gaseous SnCl4(OH2) (name: aquatetrachlorotin) was studied in ωB97X-D3(BJ), where its max. bond angle Cl-Sn-O equals 177 degrees.